Computed values

Task: estimate the PBEsol ΔSCF on r2SCAN+rVV10 geometries result for a C atom (in C2H5; bonded to 3 H and C) of reacted C2H6 (split into C2H5 (on Si) and H (on N)) on bare (0001)-oriented β-Si3N4 surface (adsorption density 0.67 nm⁻²) (remark: its lab check passed, but had no case like this; the surface is metastable, as it has a lower form; other products may be lower).
Answer: EB(C 1s) (adsorbate-free surface E_vac = 0, calibrated to one experimental line) 289.95 eV

Task: estimate the PBE0-D4//rev-vdW-DF2 result for solid Fe(C7H8BO2)(C5H5) (C7H8BO2 has SMILES c1cc[c-](B2OCCO2)c1) (molecular solid, space group P212121, 4 formula units in the primitive cell) (remark: the same calculation in rev-vdW-DF2 missed its lab check on differences between like compounds; melting and decomposition are ignored; this method overstates metal-organics' vapor pressures, on average over tenfold).
Answer: common logarithm of the equilibrium vapor pressure in Pa at 25 °C 0.0, common logarithm of the equilibrium vapor pressure in Pa at 75 °C 2.4, common logarithm of the equilibrium vapor pressure in Pa at 125 °C 4.1, common logarithm of the equilibrium vapor pressure in Pa at 175 °C 5.5 and T_subl at p_sat = 1 Torr 343 K

Task: estimate the r2SCAN+rVV10 on rev-vdW-DF2 geometries result for an ordered monolayer of the aminosilane C10H16F9NSi (O-H* + R-SiMe2(NMe2) → O-SiMe2R* + HNMe2, R = 1H,1H,2H,2H-perfluorohexyl) on 4H-polytype SiC(0001) with every topmost Si atom bearing one OH (2.04 molecules/nm², 1 per cell) (remark: this kind of calculation missed its lab check; on the hexagonally stacked one of this polytype's two terraces; such changes were mostly too negative; the uncoated slab has two close forms, which differ in work function).
Answer: ΔΦ (vacuum level shift, no band bending) 0.54 eV

Q: What does rev-vdW-DF2 on r2SCAN+rVV10 geometries give for one Ga atom on free-standing monolayer 1H-WSe2 with a vacancy of one W and three of its Se neighbours (cut from the upper face) (remark: not checked against measurements; leaving the opening costs more)?
A: The energy barrier for passing through the monolayer from its lowest-energy site is 0.77 eV.

Task: estimate the HSE06 on r2SCAN geometries result for an O atom (bonded to 3 In; 3.66 Å from the defect) at an O vacancy holding one H (charge +1; as H on metal; the missing O was bonded to 3 In and 1 Zn; nearest metals In at 2.1 Å, In at 2.2 Å, Zn at 2.2 Å, In at 2.4 Å and Ga at 2.9 Å) in a-In–Ga–Zn–O with cation ratio In:Ga:Zn = 3:1:1 (remark: such values missed their lab check; a learned potential made the glass).
Answer: ¹⁷O quadrupole coupling constant (C_Q) 3.75 MHz

Task: estimate the r2SCAN + T-matrix and Boltzmann transport result for the O_Te defect in cubic TeZn (F-43m, no. 216) (charge state 0, optimized geometry with off-center O, 1E20 defects/cc) (remark: this method missed its lab check).
Answer: relative decrease in lattice thermal conductivity κL at 300 K 56 % and 1/κ_defective − 1/κ_pristine at 300 K 69 m K/kW

Task: estimate the r2SCAN meta-GGA result for Zn_Ga–B_Ga in zinc-blende AsGa (charge -1, Cs symmetry, local vibrational mode: the 3rd highest of 3).
Answer: harmonic frequency 477 cm⁻¹, harmonic vibrational frequency (64-site supercell, single k-point) 467 cm⁻¹ and harmonic wavenumber ν̃ after ¹¹B → ¹⁰B isotope substitution of the defect boron atom 498 cm⁻¹

Task: estimate the PW6B95-D3(BJ)//ωB97X-D3(BJ) result for the bimolecular gas-phase abstraction step NH2 + Al(CH3)3 → NH3 + Al(CH2)(CH3)2 (remark: the same calculation in ωB97M-V missed its lab check on activation energies; the saddle lies below the separated products).
Answer: 298 K activation enthalpy for the doublet channel measured from the separated-reactant asymptote -37.0 kJ/mol

Task: estimate the optB88-vdW//rev-vdW-DF2 result for the decomposition of surface-bound AlF3 to surface-bound AlF2 and fluorine adatom on Pt(111) (remark: this method puts whole depositions too far uphill).
Answer: ΔEr (each adsorbed species calculated separately) 1.22 eV

Task: estimate the r2SCAN+rVV10 result for the reaction Ge-O + NH3 → Ge-NH2 + H-O of one molecule with one Ge-O bond in GeO2 (amorphous) (one site chosen for a low-lying TS, d(Ge–O) = 1.75 Å, ∠Ge–O–Ge = 160°, 4 O on the attacked Ge, 2 Ge on the leaving O) (remark: a learned potential made the glass; the product is barely a minimum).
Answer: calculated gamma-point energy gap of the simulation cell at the TS geometry 3.45 eV and calculated band gap Eg of the simulation cell (Γ point, product) 3.46 eV

Q: What does r2SCAN meta-GGA give for an O atom (bonded to 3 Ga; 2.44 Å from the defect) at an O vacancy (charge 0; the missing O was bonded to 2 Ga and 1 Zn; nearest metals Ga at 1.4 Å, Zn at 1.7 Å, Ga at 1.8 Å, Zn at 3.3 Å and Ga at 3.5 Å) in amorphous Ga-Zn-O with Ga:Zn = 2:1 (remark: not checked against measurements; a learned potential made the glass; with the core hole its sign may differ)?
A: The O 1s XPS binding energy shift (initial-state approximation) referenced to the mean of all O sites in the defect-free film is 0.01 eV and the initial-state O 1s core-level binding energy shift relative to the same atom in the defect-free structure is 0.01 eV.

Q: What does PBE0-D3(BJ) on r2SCAN+rVV10 geometries give for the reaction Si-N + H2 → Si-H + H-N of one molecule with one Si-N bond in Si4O5N2 (amorphous) (one site selected as typical, initial bond length 1.71 Å, attacked Si linked to 1 O and 3 N, leaving-group N to 3 Si at 113° and 119° to the bond being broken) (remark: not checked against measurements; a learned potential made the glass)?
A: The reactant complex energy with respect to the isolated molecule and the empty glass is -0.10 eV.

Q: What does r2SCAN+rVV10//rev-vdW-DF2 give for the decomposition of surface-bound (CH3)2NNH2 to surface-bound CH3N(CH2)NH2 and hydrogen adatom on Co(0001) (remark: not checked against measurements)?
A: The ΔEr (each adsorbed species calculated separately) is -0.15 eV.

Q: What does r2SCAN meta-GGA give for an In atom (with a share of the trapped electrons; neighbours O at 2.19 and 2.22 Å; nearest metal Ga at 3.28 Å; 2.49 Å from the defect) at an O vacancy holding one H (charge -1; as H on metal; the missing O was bonded to 1 In and 2 Ga; nearest metals Ga at 1.8 Å, Ga at 2.0 Å, In at 2.5 Å, Zn at 3.3 Å and Ga at 3.4 Å) in a-In–Ga–Zn–O with cation ratio In:Ga:Zn = 1:4:1 (remark: a learned potential made the glass; it may ionize in a larger cell; metals trap two of the electrons, and in HSE06 such forms are almost never as stable as charge +1)?
A: The sphere-projected s population difference for the same atom (defective minus defect-free) is 0.40.

Task: estimate the r2SCAN meta-GGA result for an In atom (bonded to 5 O; 2.68 Å from the defect) at interstitial H (charge +1; as a hydroxyl; nearest metals In at 2.7 Å, In at 2.7 Å, In at 2.8 Å, In at 2.9 Å and In at 3.0 Å) in amorphous In-Ga-O with In:Ga = 3:1 (remark: not checked against measurements; a learned potential made the glass; includes a lasting rearrangement of the glass; without the cell's charged background, about 0.2 eV higher per unit of positive charge; with the core hole its sign may differ).
Answer: In 1s XPS binding energy shift (initial-state approximation) referenced to the mean of all In sites in the defect-free film 0.12 eV and initial-state In 1s core-level binding energy shift relative to the same atom in the defect-free structure 0.17 eV

Task: estimate the r2SCAN meta-GGA result for the Pd_i defect in zinc-blende CdS (remark: the spin is unsure; a lower state may be missing).
Answer: unpaired electron count at charge +2 2, unpaired electron count at charge +1 1, unpaired electron count at charge 0 0.0, Pd local moment for q = +2 (PAW sphere) 0.70 μB and Pd local moment for q = +1 (PAW sphere) 0.46 μB

Q: What does r2SCAN meta-GGA give for an O atom (bonded to 1 In, 1 Ga and 2 Zn; 2.82 Å from the defect) at interstitial H (charge -1; as H on metal; nearest metals Zn at 1.7 Å, Zn at 1.7 Å, Zn at 2.5 Å, Zn at 2.7 Å and In at 3.0 Å) in amorphous In-Ga-Zn oxide (In:Ga:Zn = 2:1:3) (remark: not checked against measurements; a learned potential made the glass; usually not the lowest form at this charge; includes a lasting rearrangement of the glass; without the cell's charged background, about 0.2 eV higher per unit of positive charge; with the core hole its sign may differ)?
A: The O 1s XPS binding energy shift (initial-state approximation) referenced to the mean of all O sites in the defect-free film is 0.19 eV and the initial-state O 1s core-level binding energy shift relative to the same atom in the defect-free structure is 0.38 eV.

Task: estimate the PBEsol on HSE06 geometries result for Hf_Al–Ca_Al in alpha-Al2O3 (R-3c, no. 167) (charge +1, spin 1/2, about C1 symmetry, nucleus: O with 4 Al at 1.84 to 1.98 Å, 2.79 Å from the atom with the most spin).
Answer: isotropic hyperfine parameter a for ¹⁷O -2.15 MHz, axial component of the ¹⁷O hyperfine tensor, (A∥ − A_iso)/2 -5.86 MHz, ¹⁷O quadrupolar coupling constant CQ 1.81 MHz and net spin within the atom's Voronoi cell 0.035 electrons

Q: What does ωB97M-V/SMD//B3LYP-D4 with no outer waters give for the aqueous conversion of [GeCl2(H2O)] (trigonal pyramidal, singlet) to [GeCl2(H2O)2] (seesaw, singlet) (balanced by liquid water) (remark: not checked against measurements)?
A: The standard Gibbs free energy change at 25 °C is 13.8 kJ/mol.

Q: What does HSE06 on r2SCAN geometries give for an O vacancy holding one H (charge 0; as H on metal; the missing O was bonded to 3 Ga; nearest metals Ga at 1.6 Å, Ga at 1.7 Å, Ga at 2.3 Å, Ga at 3.3 Å and Ga at 3.4 Å) in amorphous Ga-Zn oxide (Ga:Zn = 5:1) (remark: not checked against measurements; a learned potential made the glass; this form is never the stable one in HSE06)?
A: The standard deviation σ of the entire In, Ga and H hyperfine pattern in ESR is 103.9 mT, the RMS field spread σB of the whole In, Ga and H EPR hyperfine pattern about its center of gravity (largest single-nucleus contribution excluded) is 11.6 mT and the spin-density participation ratio normalised to a cell of about 170 atoms is 0.034.

Task: estimate the harmonic transition-state theory on RPBE//rev-vdW-DF2 result for the reaction Cu(P(CH3)3)(Cp)* → Cu(P(CH3)3)* + (Cp)* on Al-terminated θ-CuAl2(001) precovered with 16.4 H per nm² (1.83 nm² cell) (remark: the saddle has no imaginary mode on a rigid slab; the surface itself rearranges; may include a further rebuilding of the surface; any barrier to entering the layer is left out; may be too fast, as any rise to the separated fragments isn't counted).
Answer: log10 γ (reaction probability per gas-phase collision with the surface, no blocking by the layer, 300 °C) -14.9

Task: estimate the DD-PBE0 on HSE06 geometries result for Y_Hf–Al_Si in tetragonal HfO4Si (I41/amd, no. 141) (charge -1, spin 1/2, about Cs symmetry, nucleus: Hf with 8 O at 2.02 to 2.30 Å, 4.47 Å from the atom with the most spin) (remark: the isotropic part lacks core polarization).
Answer: A_iso(¹⁷⁷Hf) -1.45 MHz and dipolar ¹⁷⁷Hf hyperfine coupling constant T (A∥ = a_iso + 2T) -0.05 MHz

Task: estimate the ωB97M-V/SMD//B3LYP-D4 with no outer waters result for the aqueous [Mo(C2H4NO2)(H2O)4]²⁺ ion (octahedral, quartet, ligand bound by 1 amine N and 1 carboxyl O; ligand, in any protonation state: glycinate).
Answer: Mo charge in Knizia's intrinsic atomic orbital scheme 1.52 e, intrinsic atomic orbital charge on the glycinate ligand -0.36 e, mean IAO partial charge on the H₂O ligands 0.21 e, maximum hydrogen IAO charge 0.451 e and Mo atomic spin density 2.89

Q: What does DFT (PBEsol) give for indium as a solute on the (110) face of cubic W (Im-3m, no. 229) (In embedded in the topmost layer at the base of the step, replacing one W, In–In spacing 8.2 Å along the step, steps running along [1-11] between 11.6 Å terraces on non-reconstructed vicinal (5 4 -1)) (remark: converged only to about 0.04 eV)?
A: The ΔΦ relative to the clean surface is 0.02 eV.